Computed values

Q: What does PBEsol+DMFT give for the (100) face of CaCo2B2N [I4/mmm] (d_slab = 3.4 Å)?
A: The largest long-lived d-shell local moment in the paramagnetic state is 0.737 μ_B, the largest instantaneous d-shell magnetic moment is 1.510 μ_B and the mass enhancement m*/m is 2.541.

Q: What does PBEsol+DMFT give for the (100) surface of Zr5MnSb2 [I4/mcm] (11.0 Å film)?
A: The largest long-lived d-shell local moment in the paramagnetic state is 0.551 μ_B, the largest instantaneous d-shell magnetic moment is 2.048 μ_B and the mass enhancement m*/m is 1.191.

Task: estimate the PBEsol+DMFT result for the (010) face of MnCo2 [Cmcm] (d_slab = 6.3 Å).
Answer: largest long-lived d-shell local moment in the paramagnetic state 1.457 μ_B, largest instantaneous d-shell magnetic moment 2.522 μ_B and mass enhancement m*/m 2.199

Task: estimate the PBEsol+DMFT result for the (001) face of V2Ni3 [Cmcm] (d_slab = 4.1 Å).
Answer: largest long-lived d-shell local moment in the paramagnetic state 0.822 μ_B, largest instantaneous d-shell magnetic moment 2.124 μ_B and mass enhancement m*/m 1.745

Q: What does PBEsol+DMFT give for the (110) face of FePd2Cu [P4/mmm] (d_slab = 3.8 Å)?
A: The largest long-lived d-shell local moment in the paramagnetic state is 2.999 μ_B and the largest instantaneous d-shell magnetic moment is 3.083 μ_B.

Q: What does PBEsol+DMFT give for a Mg_Pt center in VPt3 [Pm-3m] (doped with 16.7% magnesium)?
A: The largest long-lived d-shell local moment in the paramagnetic state is 2.028 μ_B and the largest instantaneous d-shell magnetic moment is 2.580 μ_B.

Q: What does PBEsol+DMFT give for the (010) face of La2CoPtGe4 [Amm2] (d_slab = 6.4 Å)?
A: The largest long-lived d-shell local moment in the paramagnetic state is 0.392 μ_B, the largest instantaneous d-shell magnetic moment is 1.473 μ_B and the mass enhancement m*/m is 1.154.

Task: estimate the PBEsol+DMFT result for Sc3RuCo2Ga3 [P31m].
Answer: largest long-lived d-shell local moment in the paramagnetic state 0.287 μ_B and largest instantaneous d-shell magnetic moment 1.454 μ_B

Task: estimate the PBEsol+DMFT result for a neutral V_Al center in YMn2Al2C [P4/mmm] (calculated in a cell of 24 atoms).
Answer: largest long-lived d-shell local moment in the paramagnetic state 1.385 μ_B and largest instantaneous d-shell magnetic moment 2.333 μ_B

Task: estimate the PBEsol+DMFT result for V2W3N5 [P-6m2].
Answer: largest long-lived d-shell local moment in the paramagnetic state 0.073 μ_B and largest instantaneous d-shell magnetic moment 1.682 μ_B

Q: What does PBEsol+DMFT give for a neutral S vacancy (site 3 of 4) in TiMo2NbS8 [Imm2] (24-atom cell)?
A: The largest long-lived d-shell local moment in the paramagnetic state is 0.281 μ_B and the largest instantaneous d-shell magnetic moment is 1.773 μ_B.

Task: estimate the PBEsol+DMFT result for Fe4CoPd2Cu [P4/mmm].
Answer: largest long-lived d-shell local moment in the paramagnetic state 2.366 μ_B and largest instantaneous d-shell magnetic moment 2.661 μ_B